Q: What does TM give for Pd3Au [Cmmm] (remark: doubtful)?
A: The avg. Fermi velocity v_F is 2.763 10⁵ m/s.

Task: estimate the DFT-HSE06 result for body-centered cubic V (-1.5% uniaxial strain along [111]).
Answer: avg. Fermi velocity v_F 5.219 10⁵ m/s

Q: What does rev-vdW-DF2 give for TaZnSi2 [P4/mmm] (remark: doubtful)?
A: The avg. Fermi velocity v_F is 5.430 10⁵ m/s.

Q: What does DFT-PBEsol give for MgSc2Ir [#123] (remark: doubtful)?
A: The avg. Fermi velocity v_F is 3.735 10⁵ m/s.

Q: What does r²SCAN+SOC give for SrPdGa [P-6m2] (remark: doubtful)?
A: The avg. Fermi velocity v_F is 5.463 10⁵ m/s.

Task: estimate the mBEEF result for V2MoRu [#225] (remark: doubtful).
Answer: avg. Fermi velocity v_F 2.718 10⁵ m/s

Q: What does DFT-r2SCAN give for SrLiCu2 [#166]?
A: The avg. Fermi velocity v_F is 6.218 10⁵ m/s, the orientationally averaged unscreened plasma frequency is 4.606 eV, the in-plane Drude plasma frequency is 5.061 eV, the c-axis Drude plasma frequency is 3.525 eV, the orientation-averaged ρλ product is 17.49 10⁻¹⁶ Ω m² and the bulk resistivity × MFP, basal plane is 15.06 10⁻¹⁶ Ω m².

Task: estimate the DFT-r2SCAN result for ZrGe [#63] (remark: doubtful).
Answer: avg. Fermi velocity v_F 4.215 10⁵ m/s